Computed values

formula	space group	system	theory	remark	result
Hf0.5Zr0.5O2 on Si(001) with an interfacial SiO2 layer	-	O atom (bonded to 2 Si at 1.62 to 1.69 Å with an angle of 158°; 2.4 Å from the defect's centre; 2.2 Å into the amorphous SiO2 from the SiO2/Hf0.5Zr0.5O2 interface nearest the channel's lower face) at an O vacancy (charge 0; 0.1 Å into the amorphous Hf0.5Zr0.5O2 from the SiO2/Hf0.5Zr0.5O2 interface nearest the channel's lower face) in a stack	HSE06 ΔSCF	atoms' shifts narrowly missed their lab check; one small model of the interface	change in the same atom's O 1s binding energy on introducing the defect -0.77 eV
2H-molybdenum disulphide	P6_3/mmc	F–O defect pair (FS–OS), 2H polytype, at the measured lattice, charge -1, atom: O with 3 Mo at 1.99 to 2.06 Å and 1 F at 2.55 Å, part of the defect	PBEsol ΔSCF on r2SCAN geometries	such values missed their lab check	O 1s BE shift referenced to the oxygen-on-sulfur defect with charge 0 -0.29 eV
rock-salt magnesia	-	Na–Ti defect pair (NaMg–TiMg), charge +1, atom: O with 1 Ti at 1.93 Å, 4 Mg at 2.06 to 2.31 Å and 1 Na at 2.24 Å, 1.9 Å from the defect	r2SCAN ΔSCF	such values missed their lab check	O 1s core-level binding energy shift from the defect-free crystal 0.79 eV; O 1s BE shift due to initial-state effects, relative to the perfect lattice 1.31 eV; core-hole screening component of the oxygen 1s XPS chemical shift vs. the defect-free crystal -0.52 eV
surface-hydroxylated m-HfO2(-111) (2.3 OH_t and 2.3 OH_br per nm²)	-	O atom (bonded to C; O-C 1.15 Å) of intact adsorbed Cr(CO)6, coverage 0.76 per nm²	HSE06 ΔSCF on r2SCAN+rVV10 geometries	not checked against measurements; a bond of the surface opens	O 1s binding energy shift relative to O bonded to C in gas-phase Cr(CO)6 -1.84 eV
a-GaZnO (Ga:Zn = 2:1)	-	O atom (neighbours Zn at 1.95 Å (which has 4 O), Ga at 2.02 Å (4 O), Zn at 2.05 Å (4 O), Zn at 2.12 Å (4 O); 3.97 Å from the defect) at an O vacancy (charge +2; the missing O was bonded to 3 Ga; nearest metals Ga at 2.5 Å, Ga at 3.3 Å, Zn at 3.3 Å, Zn at 3.4 Å and Ga at 3.5 Å)	HSE06 ΔSCF on r2SCAN geometries	not checked against measurements; a learned potential made the glass; includes a lasting rearrangement of the glass; without the cell's charged background, about 0.2 eV higher per unit of positive charge	O 1s XPS binding energy shift vs. the mean over O atoms in the defect-free film 0.15 eV
a-InZnO (In:Zn = 1:2)	-	O atom (neighbours Zn at 1.88 Å (which has 4 O), Zn at 2.04 Å (4 O), In at 2.24 Å (6 O), In at 2.30 Å (5 O); 2.37 Å from the defect) at interstitial H (charge -1; as H on metal; nearest metals Zn at 1.6 Å, In at 1.8 Å, Zn at 2.4 Å, Zn at 2.9 Å and Zn at 3.1 Å)	HSE06 ΔSCF on r2SCAN geometries	not checked against measurements; a learned potential made the glass; usually not the lowest form at this charge; without the cell's charged background, about 0.2 eV higher per unit of positive charge	O 1s XPS binding energy shift vs. the mean over O atoms in the defect-free film -0.46 eV
HfO2/SiO2 on Si0.75Ge0.25(001) strained to Si	-	O atom (bonded to 1 B at 1.33 Å and 1 Si at 1.66 Å with an angle of 136°; bonded to the added B; 0.2 Å into the Si0.75Ge0.25 from the Si0.75Ge0.25/SiO2 interface at the channel's lower face) at a Si dangling bond (backed by two Ge and one O) with B in place of the Si (charge 0; 0.9 Å into the Si0.75Ge0.25 from the Si0.75Ge0.25/SiO2 interface at the channel's lower face) in a stack	PBEsol ΔSCF on HSE06 geometries	atoms' shifts narrowly missed their lab check; one small model of the interface; the alloy is an ordered stand-in	change in the same atom's O 1s binding energy on introducing the defect 0.51 eV; ΔE_B^initial(O 1s) vs. the same atom without the defect 0.62 eV; final-state contribution to the O 1s core-level shift relative to the same atom without the defect -0.11 eV
amorphous In-Ga-Zn oxide (In:Ga:Zn = 1:4:1)	-	O atom (neighbours Ga at 1.86 Å (which has 4 O), Ga at 1.90 Å (4 O), Ga at 2.03 Å (5 O); 2.52 Å from the defect) at an O vacancy (charge +2; the missing O was bonded to 1 In and 2 Ga; nearest metals Ga at 2.6 Å, In at 2.6 Å, Ga at 2.8 Å, Ga at 3.0 Å and Ga at 3.2 Å)	LAK ΔSCF on r2SCAN geometries	not checked against measurements; a learned potential made the glass; without the cell's charged background, about 0.2 eV higher per unit of positive charge	O 1s XPS binding energy shift vs. the mean over O atoms in the defect-free film 0.58 eV
clean W(110)	-	O atom (bonded to C, and to W of the surface) of intact adsorbed RuCpEt(CO)2, coverage 0.88 per nm²	PBEsol ΔSCF on r2SCAN+rVV10 geometries	not checked against measurements	core-level O 1s binding-energy shift (relative to O bonded to C in gaseous RuCpEt(CO)2, after adding the adsorbate-free surface's work function) -2.82 eV
amorphous oxide with a metal composition of In:Ga:Zn = 1:1:2	-	O atom (of a hydroxyl; neighbours Zn at 2.01 Å (which has 4 O), Zn at 2.02 Å (4 O), Zn at 2.03 Å (3 O); H at 0.987 Å; 0.99 Å from the defect) at interstitial H (charge -1; as a hydroxyl; nearest metals Zn at 2.4 Å, Zn at 2.4 Å, Zn at 2.5 Å, Zn at 2.8 Å and In at 2.9 Å)	LAK ΔSCF on r2SCAN geometries	a learned potential made the glass; it may ionize in a larger cell; metals trap two of the electrons, and in HSE06 such forms are almost never as stable as charge +1; includes a lasting rearrangement of the glass; without the cell's charged background, about 0.2 eV higher per unit of positive charge	O 1s XPS binding energy shift vs. the mean over O atoms in the defect-free film 1.70 eV
hydroxylated α-cristobalite SiO2(101) (single silanols, 4.9 OH/nm²)	-	O atom (in C6H13O3V; bonded to V) of the adsorbed product of the step O-VO(OiPr)2* + H → O-VO(OiPr)(OCMe2)* + H2 (earlier: VO(OiPr)3 binds at O-H and loses OiPr as iPrOH), coverage 0.61 per nm²	r2SCAN ΔSCF on r2SCAN+rVV10 geometries	not checked against measurements; the product may have lower forms	core-level O 1s binding-energy shift (relative to O bonded to V in gaseous VO(OiPr)3) -0.72 eV; initial-state part of the O 1s shift (relative to O bonded to V in gaseous VO(OiPr)3) -0.23 eV; final-state (screening) part of the O 1s shift (relative to O bonded to V in gaseous VO(OiPr)3) -0.49 eV
orthorhombic-phase (100) Hf0.5Zr0.5O2 on top of a-SiO2	-	O atom (bonded to 1 Si at 1.64 Å, 1 Zr at 2.18 Å and 1 Hf at 2.35 Å; 3.9 Å from the defect's centre; 0.3 Å into the orthorhombic Hf0.5Zr0.5O2 from the interface) at an O vacancy with added 2 H (charge -2; 0.1 Å into the amorphous SiO2 from the interface) in a stack	HSE06 ΔSCF	atoms' shifts narrowly missed their lab check; one small model of the interface; the alloy is an ordered stand-in	ΔE_B(O 1s) relative to the mean defect-free o-Hf0.5Zr0.5O2 line -0.07 eV